Simulation summary

According to optB88-vdW//rev-vdW-DF2, SiHCl(ads) on Ni(111) (remark: the same calculation in rev-vdW-DF2 missed its lab check; some starts fell apart, so it may be short-lived) has a formation energy (against SiH4(g), HCl(g) and H2(g)) of -2.06 eV. According to RPBE//rev-vdW-DF2, atomic H on F-precovered Mo(321) (10.8 F/nm²) (in-plane cell area 1.11 nm²) (remark: the same calculation in rev-vdW-DF2 missed its lab check on clean surfaces) has a formation energy (against H2(g)) of -0.12 eV and a change in adsorption energy from the clean surface (positive if weaker) of 0.57 eV. At the rev-vdW-DF2 level, Ru(10-11) with adsorbed cyclo-C(CH₂CH₃)CH(O)CHCHCHCH (remark: this method missed its lab check) shows a formation energy (against CH4(g), H2O(g) and H2(g)) of 5.24 eV. At the HISS level, O at an interstitial site in amorphous In-Zn oxide (In:Zn = 1:1 at. ratio) (relative to (1/2)O₂ with E_F at the CB minimum, site whose relaxed q = 0 state is a peroxy group, bonds in Å: first O to Zn 2.02 and In 2.24, second O to In 2.19 and 2.32) (remark: a learned potential made the glass; not checked against measurements, and a related check on crystals missed; one site in one model; includes a lasting rearrangement of the glass) shows a formation energy (charge 0) of 0.25 eV and a formation energy (charge -2) of -1.41 eV. At the r2SCAN meta-GGA level, F_O in low-density a-InGaZnO₄ (5.24 g/cm³) (O site, pre-defect bonds 1.84/1.84 Å to Ga and 2.04 Å to Zn, E_F = E_C, vs. ½F₂ and ½O₂) (remark: a learned potential made the glass; not checked against measurements; one site in one model) shows a formation energy (charge +1) of -0.56 eV. According to r2SCAN meta-GGA, V_N near the Si₃N₄/Al₀.₂₅Ga₀.₇₅N interface on the polar faces of Al₀.₂₅Ga₀.₇₅N (depth 5.3 Å in a-Si₃N₄ from interface 2 with the N face (000-1) of Al₀.₂₅Ga₀.₇₅N, site with 3 Si neighbours, E_F = E_V(Al₀.₂₅Ga₀.₇₅N), referenced to isolated N₂ molecules) (remark: one site in one model; not checked against measurements) has a formation energy (charge -1) of 5.40 eV. According to rev-vdW-DF2, SiH₃* on Rh(111) at an acac precoverage of 1.9 nm⁻² (1.57 nm² cell, acac: acetylacetonate) (remark: this method missed its lab check on clean surfaces; an adsorbed state may be short-lived) has a formation energy (against SiH4(g) and H2(g)) of -1.96 eV. According to r2SCAN+rVV10//rev-vdW-DF2, adsorbed SiI₂N(CH₃)₂ on Si-terminated Mo₃Si(110) (remark: the same calculation in rev-vdW-DF2 missed its lab check; some starts fell apart, so it may be short-lived) has a formation energy (against CH4(g), NH3(g), SiH4(g), HI(g) and H2(g)) of -2.02 eV. At the RPBE//rev-vdW-DF2 level, cyclo[CH(SiH2)CHCHCHCH] adsorbed on Si-terminated NiSi2(111) (remark: the same calculation in rev-vdW-DF2 missed its lab check) shows a formation energy (against SiH4(g), CH4(g) and H2(g)) of 6.34 eV. At the RPBE//rev-vdW-DF2 level, Si-terminated hexagonal MoSi₂(10-11) with adsorbed SiH₃SiHSiH₃ (remark: the same calculation in rev-vdW-DF2 missed its lab check; some starts fell apart, so it may be short-lived) shows a formation energy (against SiH4(g) and H2(g)) of 0.00 eV. At the optB88-vdW//rev-vdW-DF2 level, CHCHN adsorbed on the Al/Ni-terminated NiAl(110) surface (remark: the same calculation in rev-vdW-DF2 missed its lab check) shows a formation energy (against CH4(g), NH3(g) and H2(g)) of 2.74 eV. At the HISS level, H_O (one H on an O site) in amorphous In-Ga-Zn oxide with In:Ga:Zn = 2:1:2 (site average, E_F at the conduction-band edge, referenced to ½O₂ and ½H₂) (remark: a learned potential made the glass; not checked against measurements) shows a formation energy (charge +1) of 3.52 eV. At the HSE06 hybrid DFT level, the peroxide state of self-trapped holes (charge +2) in amorphous In-Ga oxide with cation ratio In:Ga = 3:1 (in a few-Å radius around an O site at the VB edge (original nearest neighbors Ga 2.03 Å, In 2.08 Å, In 2.08 Å), E_F at the CB edge, perfect film as reference) (remark: a learned potential made the glass; not checked against measurements, and a related check on crystals missed; one site in one model) shows a formation energy (charge +2) of 2.35 eV. At the HSE06 hybrid DFT level, F on O's site in amorphous In-Zn oxide (In:Zn = 1:3) (at an O site originally bonded to Zn at 1.95 Å, Zn at 1.99 Å, Zn at 2.04 Å, In at 2.08 Å, Fermi level at the conduction band minimum, against ½F2 and ½O2) (remark: a learned potential made the glass; not checked against measurements; one site in one model; may include the glass's own relaxation) shows a formation energy (charge +1) of -0.90 eV. According to HSE06 hybrid DFT, the F-for-O substitution in amorphous In-Ga oxide with 1 In to every 5 Ga (site average, E_F at the conduction-band edge, referenced to ½F₂ and ½O₂) (remark: a learned potential made the glass; not checked against measurements; some of its traps are shallow in r2SCAN, and may ionise in a larger cell) has a formation energy (charge -1) of 0.67 eV. According to r2SCAN+rVV10//rev-vdW-DF2, CH₂C on Al-terminated gamma-TiAl(110) (remark: the same calculation in rev-vdW-DF2 missed its lab check; the slab's lower magnetic state isn't used) has a formation energy (against CH4(g) and H2(g)) of 2.27 eV. At the r2SCAN meta-GGA level, self-trapped holes (a peroxide at charge +2) in amorphous In-Zn oxide (In:Zn = 2:1) (on atoms within a few Å of an O site at the top of the valence band, originally bonded to Zn at 1.90 Å, Zn at 2.06 Å, In at 2.19 Å, In at 2.34 Å, Fermi level at the conduction band minimum, against the perfect film) (remark: a learned potential made the glass; not checked against measurements, and a related check on crystals missed; one site in one model) shows a formation energy (charge +2) of 1.73 eV. According to RPBE//rev-vdW-DF2, CH₃C(CH₃)N adsorbed on the Co/Si-terminated CoSi(100) surface (remark: the same calculation in rev-vdW-DF2 missed its lab check) has a formation energy (against CH4(g), NH3(g) and H2(g)) of 2.89 eV. According to rev-vdW-DF2, the Ni(CO) adsorbate on a Ni/Si-terminated NiSi(010) slab (bulk axes b < a < c) (remark: this method missed its lab check) has a formation energy (against Ni(s), CH4(g), H2O(g) and H2(g)) of 0.63 eV. According to r2SCAN+rVV10//rev-vdW-DF2, SiClF₂ surface species on an WSi₂(112) slab (tetragonal, Si-terminated) (remark: the same calculation in rev-vdW-DF2 missed its lab check) has a formation energy (against HF(g), SiH4(g), HCl(g) and H2(g)) of -4.54 eV. At the HSE06 hybrid DFT level, the N-for-O substitution in amorphous In-Zn oxide with 5 In to every 1 Zn (O site originally coordinated by two Zn (1.97, 2.01 Å) and two In (2.16, 2.18 Å), Fermi level at the CBM, relative to ½N₂ and ½O₂) (remark: a learned potential made the glass; not checked against measurements, and a related check on crystals missed; a single hole may be bound too weakly; one site in one model) shows a formation energy (charge 0) of 4.93 eV. According to optB88-vdW//rev-vdW-DF2, cyclo[CH(SiH)CHCHCHCH] adsorbed on Co/Si-terminated CoSi2(110) (remark: the same calculation in rev-vdW-DF2 missed its lab check) has a formation energy (against SiH4(g), CH4(g) and H2(g)) of 4.64 eV. According to RPBE//rev-vdW-DF2, Ti(CH3)Cp adsorbed on N/Ti-terminated TiN(100) (remark: the same calculation in rev-vdW-DF2 missed its lab check) has a formation energy (against Ti(s), CH4(g) and H2(g)) of 6.65 eV. According to r2SCAN meta-GGA, an O vacancy near the amorphous Al₂O₃/β-Ga₂O₃(-201) interface (5.4 Å into the amorphous Al2O3 from interface 2, at a site bonded to 3 Al, Fermi level at the VBM of β-Ga2O3, against O2 molecules) (remark: one site in one model; not checked against measurements) has a formation energy (charge 0) of 6.21 eV.